Calculated properties

| formula | symmetry | system | functional | atomic volume [Å3/atom] |
|---|---|---|---|---|
| Zn₂Mg₂Na₄SbAs₃ | Fmm2, #42 | - | AM05 | 22.9 |
| CdZnSSe | Cm, #8 | P = 1 GPa | PBEsol | 23.1 |
| NaK₂RbBr₄ | P2/m, #10 | biaxial ε∥ = +1.5%, (001) plane | PBEsol | 34.7 |
| GaIn₃S₂Te₄ | P1, #1 | - | PET-OMat-S (machine-learned potential) | 34.3 |